Simulation summary

r2SCAN predicts that a zinc dopant on an iron site (next to 8 Fe) in intermetallic MnFe$_6$Co (I4/mmm) (1 in every 24 substituted) has a density of states within about 0.4 eV of the Fermi level of 0.710 states/eV per atom, a spin polarisation near the Fermi level of -55.35 %, a net spin moment of the cell of 81.72 μB and a largest spin moment on one atom of 3.265 μB.
PBEsol predicts that a (001) slab of intermetallic Ca$_3$Ni$_4$In$_4$ (I$\bar{4}$3m) (film thickness 3.8 Å) has a work function of 4.31 eV.
PBEsol predicts that a (110) slab of half-Heusler PtSbTm (film thickness 4.6 Å) has a work function of 3.38 eV.
HSE06 gives a neutral vanadium-on-niobium antisite (site 4 of 4) in NbVCo$_2$Ge$_2$ (niobium vanadium cobalt germanide) (Pm) (supercell size: 48 atoms, reference: pure elements) a defect formation energy of 0.52 eV.
HSE06 gives the neutral nitrogen vacancy (site 1 of 3) in ordered In$_{0.6}$Al$_{0.4}$N (R$\bar{3}$m) (periodic cell with 70 atoms) a computed widest gap near the Fermi level of 2.244 eV and a computed gap between filled and empty levels of 0.000 eV. Measurements on In0.6Al0.4N (alloy, P63mc) find an optical gap of 2.3 eV (film, 298 K, apparent gap, high residual carrier concentration, optical transmittance).
HSEsol gives a neutral silver-on-scandium antisite (14-fold site) in intermetallic Sc$_4$Ag$_2$ZnAl (R$\bar{3}$m) (periodic cell with 32 atoms) a density of states within about 0.4 eV of the Fermi level of 0.507 states/eV per atom.
GAM gives intermetallic TaIrCo (P6$_3$/mmc) an elastic constant C33 of 565.2 GPa, an elastic constant C44 of 113.0 GPa and a Poisson's ratio (Hill average) of 0.271.
AM05 gives a zinc dopant on a magnesium site in intermetallic MgCu$_5$ (P6/mmm) (1 in every 6 substituted) (remark: doubtful: it includes the strain energy of another functional's geometry) a substitution energy of 0.93 eV.
HSE06 gives the neutral fluorine vacancy in SrRhF$_6$ (strontium rhodium fluoride) (R$\bar{3}$m) (periodic cell with 24 atoms) a density of states within about 0.4 eV of the Fermi level of 0.030 states/eV per atom, a spin polarisation near the Fermi level of -43.33 %, a net spin moment of the cell of 2 μB and a largest spin moment on one atom of 0.681 μB.
PBEsol gives HfTi$_2$CrC$_4$ (hafnium titanium chromium carbide) (C2/m) a net moment of 0.14 μB per atom.
r²SCAN+SOC predicts that a (100) slab of SrCu$_2$As$_2$ (strontium copper arsenide) (P4/nmm) (film thickness 4.2 Å) has a work function of 3.86 eV.
r2SCAN gives a neutral As-on-In antisite (site 5 of 5) in In5AlAs6 (P3m1) (36-atom cell) a mean outward shift of the defect site's first shell of neighbours of -0.004 Å and a largest shift of a host atom of 0.058 Å.
r2SCAN gives a hafnium dopant on a titanium site (site 4 of 4) in intermetallic Ti$_4$Ru$_2$NiAl$_9$ (P4mm) (1 in every 8 substituted) a lattice constant a of 3.914 Å, a lattice constant c of 15.58 Å, a mean distance from the doped site to its 12 nearest neighbours of 2.812 Å and a change in volume per atom of 1.179 %.
r2SCAN predicts that intermetallic RhPtCu$_6$ (P4/mmm) has a density of states within about 0.4 eV of the Fermi level of 0.648 states/eV per atom.
rMS-RPBEl predicts that a 2D sheet of Nb$_2$IrS$_6$ (niobium iridium sulfide) (C2/m) (1L) has a density of states within about 0.2 eV of the Fermi level of 0.150 states/eV per atom.
PBEsol predicts that Sn substituting for Sb (site 1 of 4) in a sheet of Sb4Se3Te3 (12.5% Sn) (remark: doubtful) has a work function of 5.04 eV.
r2SCAN gives a rhenium dopant on a manganese site in GeLaMn$_2$Si (I4mm) (1 in every 10 substituted) a lattice constant a of 4.205 Å, a lattice constant c of 10.91 Å, a mean distance from the doped site to its 4 nearest neighbours of 2.491 Å and a change in volume per atom of 6.992 %.
CAM-B3LYP+SOC predicts that Al$_4$As$_2$BiGa$_8$Sb$_9$ (Cm) (two solute atoms far from each other) (remark: doubtful: it includes the strain energy of another functional's geometry) has an interaction energy of the pair (negative for attraction) of -0.072 eV.
r2SCAN gives SrPd4Si4 (I4/m) a volume of 17.8 Å³ per atom.
r2SCAN gives a (110) slab of intermetallic Zr$_4$NbZn$_5$ (P4/mmm) (film thickness 9.5 Å) a work function of 4.17 eV.
HISS predicts that a (110) slab of intermetallic Ir$_3$PtAl$_4$ (P4/mmm) (film thickness 4.1 Å) has a density of states within about 0.2 eV of the Fermi level of 0.425 states/eV per atom.
HSE06 gives a neutral copper-on-yttrium antisite in As$_2$CuO$_2$Y$_2$Zn (P$\bar{4}$m2) (periodic cell with 32 atoms) a density of states within about 0.4 eV of the Fermi level of 0.238 states/eV per atom.
r2SCAN gives a neutral nickel-on-cobalt antisite in intermetallic CoNi$_2$Cu (P4/mmm) (periodic cell with 32 atoms) a density of states within about 0.4 eV of the Fermi level of 0.824 states/eV per atom, a spin polarisation near the Fermi level of -64.32 %, a net spin moment of the cell of 23.59 μB and a largest spin moment on one atom of 2.044 μB.
LDA gives a 2D sheet of Zr$_3$NbSe$_8$ (zirconium niobium selenide) (R$\bar{3}$m) (2L) a density of states within about 0.2 eV of the Fermi level of 0.384 states/eV per atom.